Simulation summary

crystal  symmetry  functional  volume [Å³/atom]
Ni₄SnSi₃  No. 146  DFT-r2SCAN  12.5